DFT results

TiSi2 (Cmcm), interstitial Br, Br takes a site of Si and pushes that atom out, under 1 bar each of HBr and H2, if no compound forms by r²SCAN (remark: not checked against measurements; the lowest interstitial has a host atom off its site, which may take a high barrier to reach) → log10 of the solubility in Br atoms per host atom (100 °C) -111.9, log10 of the solubility in Br atoms per host atom (400 °C) -64.3, log10 of the solubility in Br atoms per host atom (800 °C) -42.2
cubic palladium (Pd) (Fm-3m, no. 225), vacancy-trapped bromine, equilibrium vacancies, 1 bar Br<sub>2</sub>, compound formation excluded by RPBE on rescaled r2SCAN geometries (remark: not checked against measurements; run without spin, though r2SCAN would give the crystal moments) → log10 of the solubility in Br atoms per host atom (100 °C) -23.1, log10 of the solubility in Br atoms per host atom (400 °C) -14.3, log10 of the solubility in Br atoms per host atom (800 °C) -10.1